DFT results

According to LDA, NaLi₂MoO₃F₃ (R3) has a c33 of 115.9 GPa, a c44 of 34.82 GPa, a max. Γ phonon freq. (computed cell) of 916.0 cm⁻¹, an energy relative to the composition-weighted average of Na₃MoO₃F₃ and Li₃MoO₃F₃ in their R3 forms of -1.550 meV per atom, a Poisson's ratio from the Hill-averaged bulk and shear moduli of 0.269 and a longitudinal wave velocity of the polycrystalline aggregate of 5.497 km/s. At the rev-vdW-DF2 level, a Sb_Te center (site 2 of 4) in WMoS₂Te₂ (Pm) (on 1 of 8 sublattice sites) (remark: doubtful: it includes the strain energy of another functional's geometry) shows a ΔE_sub of 1.05 eV. At the r²SCAN level, Sc₄C₂SSe (112̄0) (P6̄m2) (t_film = 3.4 Å) shows a calculated minimum direct band gap of 1.717 eV. At the GGA-PBEsol level, a neutral Zn_Cd center in a sheet of CdZn₂Se₃ (36-atom simulation cell, with respect to the elemental phases) shows a formation energy of -0.33 eV. According to HSE03, MgHgSe₂ (010) (Cm) (t_film = 4.3 Å) has a calculated minimum direct band gap of 2.606 eV. According to mBEEF, Gd2S3-type Y₂O₃ (Pnma) (remark: doubtful: it includes the strain energy of another functional's geometry) has a formation energy from the elements of -3.80 eV atom⁻¹. In the lab, Y2O3 (Ia-3) shows a formation enthalpy of -1906.7 kJ/mol. According to HSE, Cr₈Rh (I4/mmm) has a near-Fermi-level density of states (DOS, window half-width ≈ 0.4 eV) of 0.606 states/eV per atom. According to PET-OMat-S (machine-learned potential), a neutral V_Cu center in Nb₂CuZn₃ (P6₃/mmc) (36-atom simulation cell, with respect to the elemental phases) has a formation energy of 1.41 eV. At the LDA level, TiCuSb (001) (I4/mmm) (t_film = 6.7 Å) (remark: doubtful: it includes the strain energy of another functional's geometry) shows a surface energy σ of 1.05 J/m^2. At the GGA-PBEsol level, Li2PbGeCl6 (R3) shows an average high-frequency dielectric constant of 4.118, a zero-frequency electronic refractive index (directional average) of 2.029 and a birefringence (ne − no) of -0.012. At the GGA-PBEsol level, Sc₆Al₂O (111) (Fm3̄m) (t_film = 5.1 Å) shows an electron work function of 3.92 eV. At the HSEsol level, NbPt₃ (I4/mmm) shows a near-Fermi-level density of states (DOS, window half-width ≈ 0.4 eV) of 0.370 states/eV per atom. At the GGA-PBEsol level, Co₃PtPd (112̄0) (R3m) (t_film = 6.6 Å) shows a magnetic moment per atom of 1.26 μB/atom. According to r2SCAN+rVV10, a neutral V_Se center in Ca₂Mn₂O₂SSe (P1) (32-atom simulation cell, with respect to the elemental phases) (remark: doubtful: it includes the strain energy of another functional's geometry) has a formation energy of 4.20 eV. At the r²SCAN level, a neutral Hf-on-W antisite (site 1 of 2) in HfW2TiO8 (Imm2) (36-atom cell, from the pure elements) (remark: doubtful) shows a formation energy of -5.46 eV. At the N12 level, K₂H₄CdCr₂O₁₀ (P1̄) (remark: doubtful: it includes the strain energy of another functional's geometry) shows a formation energy from the elements of -1.53 eV atom⁻¹.